DFT results

carbon-doped silicon (Fd-3m) with a substitutional dopant concentration of 9.2×10²⁰ cm⁻³ (1.85 at.%) (neutral dopants on a regular lattice, r2SCAN cell of the dopant-free crystal, SOC off) was studied in TASK on r2SCAN geometries (remark: not checked against measurements), where its CB group velocity divided by that of the pristine host, corrected for supercell folding and taken at the level one electron per impurity atom would reach equals 0.94, its spectral weight of the unfolded conduction band at the level corresponding to one electron per dopant equals 91 %, its proportion of conduction-band wavefunction weight on C sites at EF assuming one electron per dopant equals 3.4 % and its contribution of the replaced host atom to the conduction band before doping, at the Fermi level for one electron per dopant equals 1.9 %.
GaAs (space group F-43m) doped with 8.1×10²⁰ cm⁻³ C occupying 3.7% of the As sublattice (neutral dopants on a regular lattice, r2SCAN cell of the dopant-free crystal, SOC off) was studied in TASK on r2SCAN geometries (remark: not checked against measurements), where its band velocity at EF normalised to the undoped value after correction for band folding by the dopant array equals 0.97, its fraction of spectral weight remaining in the unfolded band at the Fermi surface (FS) equals 97 %, its projection of the band onto C atoms at the Fermi surface equals 1.8 % and its pre-doping band weight on the replaced atom at EF equals 2.7 %.